DFT results

According to r2SCAN+rVV10, ClHSc (space group R3̄m) has an E_f of -1.61 eV/atom.

At the r²SCAN level, chalcopyrite BCuS₂ shows an E_f of -0.45 eV/atom.

At the r²SCAN level, Cl₆CsHfRb (space group P3m1) shows an E_f of -2.31 eV/atom.

At the HSE06 level, AlLiO₄Si (space group I4̄) shows an E_f of -2.88 eV/atom. In the lab, AlLiO4Si (phase not stated) shows a formation enthalpy of -2124.2 kJ/mol, or -3.1451 eV/atom (298 K).

At the r2SCAN+rVV10 level, LaPPd (space group P6₃/mmc) shows an E_f of -1.44 eV/atom.

At the r²SCAN level, Hg₃Li (space group P6₃/mmc) shows an E_f of -0.20 eV/atom. As measured, it has a formation enthalpy of -26.8 kcal/mol.

According to r²SCAN, B₃Be₄CsO₉ (space group Pnma) has an E_f of -2.78 eV/atom.

At the r²SCAN level, Nb₂Pd₃Se₈ (space group Pbam) shows an E_f of -0.73 eV/atom.

At the r2SCAN+rVV10 level, LiSrSb (space group Pnma) shows an E_f of -1.14 eV/atom.

At the r2SCAN+rVV10 level, KCd4V3O12 (space group C2/c) shows an E_f of -2.13 eV/atom.

According to HSE06, AuKS (space group Cmcm) has an E_f of -0.83 eV/atom.

According to r2SCAN+rVV10, BNa₂P₂Rb (space group I4/mmm) has an E_f of -0.49 eV/atom.